elementary step MoCl5* → MoCl4* + Cl* on O-covered Mo(110) with 6.2 preadsorbed O atoms per nm², A = 1.12 nm² | harmonic transition-state theory on RPBE//rev-vdW-DF2 (remark: the saddle has no imaginary mode on a rigid slab; the layer rearranges into a higher form than its reference, and a lower one may exist; may be too fast, as any rise to the separated fragments isn't counted) | log10 γ (reaction probability per gas-phase collision with the surface, no blocking by the layer, 300 °C) 0.0
elementary step (CH3)2NNH2* → CH3N(CH2)NH2* + H* on F-covered Ir(111) with 11.6 preadsorbed F atoms per nm², A = 1.03 nm² | harmonic transition-state theory on rev-vdW-DF2 (remark: this method missed its lab check on clean surfaces' barriers; any barrier to entering the layer is left out; may be too fast, as any rise to the separated fragments isn't counted) | log10 γ (reaction probability per gas-phase collision with the surface, no blocking by the layer, 300 °C) 0.0
elementary step RuO4* → RuO3* + O* on H-covered Ru(0001) with 7.9 preadsorbed H atoms per nm², A = 1.02 nm² | harmonic transition-state theory on optB88-vdW//rev-vdW-DF2 (remark: the same calculation in rev-vdW-DF2 missed its lab check on clean surfaces' barriers; no saddle, as the path falls straight to the products; may be too fast, as any rise to the separated fragments isn't counted) | log10 γ (reaction probability per gas-phase collision with the surface, no blocking by the layer, 300 °C) 0.0
elementary step C2H2_ad → 2 CH_ad on Rh(111) with an I precoverage of 4.0 × 10¹⁴ atoms/cm², A = 1.01 nm² | harmonic transition-state theory on RPBE//rev-vdW-DF2 (remark: any barrier to entering the layer is left out; only an estimate, as no saddle converged) | log10 γ (reaction probability per gas-phase collision with the surface, no blocking by the layer, 300 °C) 0.0
reaction C6H6* → cyclo[CCHCHCHCHCH]* + H* on Si-terminated tetragonal MoSi2(112) precovered with 16.9 Si per nm², A = 1.24 nm² | harmonic transition-state theory on rev-vdW-DF2 (remark: this method missed its lab check on clean surfaces' barriers; the layer has a lower arrangement that the search missed; the surface itself rearranges; counts from the reactant's rearranged layer; the top may be too high, as its layer is in a higher form than the reactant's) | log10 of the reactive uptake coefficient per gas-surface collision at T = 300 °C -9.2
the reaction AlCl3* → AlCl2* + Cl* on Al-terminated θ-CuAl2(001) precovered with 21.9 Cu per nm², 1.46 nm² cell | harmonic transition-state theory on optB88-vdW//rev-vdW-DF2 (remark: the same calculation in rev-vdW-DF2 missed its lab check on clean surfaces' barriers; the layer has a lower arrangement that the search missed; the barrier may be too high, as the path starts above the reactants' lowest state; the saddle has no imaginary mode on a rigid slab; the surface itself rearranges; counts from the reactant's rearranged layer; the top may be too high, as its layer is in a higher form than the reactant's; the layer is metastable; the saddle is mainly another motion than the bond's breaking; may be too fast, as any rise to the separated fragments isn't counted) | log10 of the reactive uptake coefficient per gas-surface collision at T = 300 °C 0.0